{"compound": "InGaTe3", "space_group": "Cc", "system": "(010) surface", "method": "PBEsol", "ionization energy [eV]": 5.0}
{"compound": "Ba3Ta2O7", "space_group": "I4/mmm", "method": "r2SCAN", "bulk modulus [GPa]": 148}
{"compound": "intermetallic Na2Sr2Cd15", "space_group": "R-3m", "method": "r2SCAN", "bulk modulus [GPa]": 45}
{"compound": "Ga4CdSb4S", "space_group": "Cm", "method": "r²SCAN+rVV10", "volume [Å³/atom]": 28}